Calculated properties

r²SCAN+rVV10 gives single Cs atom on freestanding monolayer 1H-MoTe₂ with an O_Te substitutional defect in the upper face (remark: this method missed its lab check) a binding strength at the deepest site, measured from the isolated atom (positive if bound) of 2.64 eV, an energy at the penetration transition state, referenced to the free atom of 4.46 eV, an energy at the most stable site relative to bulk Cs of -1.86 eV, an E_TS for penetration vs. bulk Cs of 5.24 eV, a ΔE at the most stable site, relative to an adatom on the defect-free sheet of -0.92 eV and a transition-state energy for passing through the sheet, relative to an adatom on the pristine sheet of 6.18 eV.

r²SCAN with a full core hole predicts that an O atom (of a hydroxyl; neighbours Ga at 1.93 Å (which has 4 O), Zn at 2.06 Å (4 O), In at 2.31 Å (6 O); H at 0.982 Å; 0.98 Å from the defect) at interstitial H (charge +1; as a hydroxyl; nearest metals Ga at 2.4 Å, Zn at 2.5 Å, Ga at 2.7 Å, Zn at 2.8 Å and In at 2.9 Å) in amorphous phase of In-Ga-Zn-O with 1:1:2 cation stoichiometry (convolved with a 1 eV broadening function, energies calibrated on the observed peak of ZnO) (remark: not checked against measurements; a learned potential made the glass) has an oxygen K-edge photoabsorption cross section at peak 1 of 2 of 1.59 Mb and an O K-edge absorption cross section at the 2nd of 2 peaks of 1.07 Mb.

HSE06+D3(BJ)//r²SCAN+rVV10 gives a single Au adatom on bare rutile TiO2(110) (remark: the same calculation in r2SCAN+rVV10 missed its lab check on metal adatoms; depends on the slab's thickness) an energy change on adsorbing an isolated atom on the surface (negative if bound) of -0.801 eV.

HISS gives interstitial O near the interface of SiO2 on Si0.75Ge0.25(001) strained to Si (2.5 Å into the Si0.75Ge0.25 from interface 1, bonded to 2 Si at charge 0, Fermi level at the VBM of Si0.75Ge0.25, against O2 molecules) (remark: one site in one model; not converged with the cell's size; not checked against measurements) a defect formation energy E_f for q = 0 of -3.45 eV.